AlCl3 adsorbed on the mixed aluminum/scandium-terminated (111) face of Al3Sc already covered with 4.3 N(CH3)2 species per square nanometer, in-plane cell area 1.16 nm² | r²SCAN+rVV10//rev-vdW-DF2 (remark: the same calculation in rev-vdW-DF2 missed its lab check on clean surfaces; the layer rearranges into a higher form than its reference, and a lower one may exist; it binds differently on the clean surface) | weakening of adsorption relative to the clean surface (positive if weaker): 0.44 eV
SiH3N(CH3)2 adsorbed on Si-terminated NbSi2(10-12) precovered with 7.8 CH3 per nm², 1.53 nm² cell | RPBE//rev-vdW-DF2 (remark: the same calculation in rev-vdW-DF2 missed its lab check on clean surfaces; the surface itself rearranges; an adsorbed state may be short-lived; it may split as it lands; may include a further rebuilding of the surface; it binds differently on the clean surface) | weakening of adsorption relative to the clean surface (positive if weaker): 0.64 eV
(CH3)3CNH2 on C6H6/Mo(110) at a precoverage of 1.7 C6H6/nm², in-plane cell area 1.75 nm² | RPBE//rev-vdW-DF2 (remark: the same calculation in rev-vdW-DF2 missed its lab check on clean surfaces; the clean surface's cell may differ in width) | weakening of adsorption relative to the clean surface (positive if weaker): 0.37 eV
RuOF4 adsorbed on Ru(0001) precovered with 15.7 Zn per nm², 1.02 nm² cell | optB88-vdW//rev-vdW-DF2 (remark: the same calculation in rev-vdW-DF2 missed its lab check on clean surfaces; an adsorbed state may be short-lived; it binds differently on the clean surface) | weakening of adsorption relative to the clean surface (positive if weaker): 1.64 eV
Ir(C2H4)2Cp adsorbed on Ir(111) precovered with 1.2 (Cp) per nm², in-plane cell area 1.61 nm² | rev-vdW-DF2 (remark: this method missed its lab check on clean surfaces; it binds differently on the clean surface) | weakening of adsorption relative to the clean surface (positive if weaker): 0.23 eV
AlCl3 adsorbed on Al-terminated θ-CuAl2(001) precovered with 6.8 I per nm², 1.46 nm² cell | RPBE//rev-vdW-DF2 (remark: the same calculation in rev-vdW-DF2 missed its lab check on clean surfaces; the surface itself rearranges; it binds differently on the clean surface) | weakening of adsorption relative to the clean surface (positive if weaker): 1.08 eV
H2 adsorbed on Rh(111) precovered with 4.0 CHC per nm², 1.01 nm² cell | optB88-vdW//rev-vdW-DF2 (remark: the same calculation in rev-vdW-DF2 missed its lab check on clean surfaces; the surface itself rearranges; an adsorbed state may be short-lived; it may split as it lands) | weakening of adsorption relative to the clean surface (positive if weaker): 0.15 eV
SiH2I2 adsorbed on Co/Si-terminated CoSi(100) precovered with 1.9 (EtCp) per nm², 1.56 nm² cell | optB88-vdW//rev-vdW-DF2 (remark: the same calculation in rev-vdW-DF2 missed its lab check on clean surfaces; it may split as it lands; an adsorbate has partly split; an adsorbed state may be short-lived; the clean surface's cell may differ in width) | weakening of adsorption relative to the clean surface (positive if weaker): 0.03 eV